Compound & Space group & Case & Method & Remark & Result \\
\hline
monoclinic Rb$_5$CsCl$_2$Br$_4$ & No. 12 & - & LDA & - & electron effective mass 0.38 mₑ \\
trigonal Sn$_3$Pb$_3$S$_4$Se$_2$ & No. 156 & - & r2SCAN & - & calculated bandgap 0.28 eV \\
tetragonal Cd$_2$K$_3$Cl$_7$ & No. 139 & - & r2SCAN & doubtful & hole conductivity effective mass (directional harmonic mean) 1.843 mₑ \\
monoclinic HfSn$_2$SiO$_8$ & No. 12 & - & r2SCAN & - & electron effective mass 0.32 mₑ \\
trigonal ZrTi$_2$S$_4$Se$_2$ & No. 156 & on the lattice of Hf2ZrS4Se2 & r2SCAN+D3(BJ) & - & average nearest-neighbour interatomic distance 2.532 Å; average nearest-neighbor distance at the 6-coordinate Ti site 2.512 Å \\
CuPb2As3 & Cc & +3% biaxial strain in the (010) plane & r2SCAN & - & lowest Γ-point phonon frequency excluding acoustic modes (imaginary reported as negative) 38.52 cm⁻¹ \\
trigonal Hg$_3$S$_2$Se & No. 157 & - & PBEsol & - & elastic constant C$_{44}$ 12.56 GPa; polycrystalline Poisson's ratio ν (Hill average) 0.379; longitudinal acoustic velocity (polycrystalline average) 3.133 km s⁻¹; shear sound speed (polycrystalline) 1.383 km s⁻¹; elastic Debye temperature θ$_D$ 156.0 K \\
triclinic GaCu$_2$BTe$_3$Se & No. 1 & - & PBEsol & doubtful & average high-frequency dielectric constant 12.86; isotropically averaged refractive index n(λ → ∞) 3.586 \\
V4CuGa & Cmmm & - & HSE06 & - & volume per atom 13.3 Å^3/atom \\
AuAlS2 & Pccm & - & LDA & doubtful: it includes the strain energy of another functional's geometry & energy relative to the R$\bar{3}$m phase 82.22 meV/atom \\
hexagonal BiBa$_2$Li$_2$As & No. 187 & - & LDA & - & volume per atom 28.4 Å^3/atom \\
orthorhombic CuMo & No. 59 & - & r2SCAN & - & density ρ 9.551 g cm⁻³; average nearest-neighbour interatomic distance 2.563 Å; a-axis length 3.167 Å; lattice parameter b 3.172 Å; c-axis lattice parameter 5.520 Å; average nearest-neighbor distance at the 12-coordinate Mo site 2.762 Å \\